Simulation summary

With HSE06, we obtain for Fr<sub>2</sub>TlInCl<sub>6</sub> [Fm-3m] a formation energy of -1.58 eV per atom.